- In2AlGaPAs3 (P3m1), 3 + 3 superlattice: DFT (r2SCAN) computed E_gap 0.21 eV
- MoSeTe, freestanding sheet: PBE+D3(BJ) computed E_gap 1.36 eV
- trigonal MoWS3Se (P3m1, #156), 1 + 1 superlattice: DFT (r2SCAN) computed E_gap 0.85 eV
- WSSe, freestanding sheet, two layers, turned 180°, S over Se: hybrid DFT (HSE06) computed E_gap 1.69 eV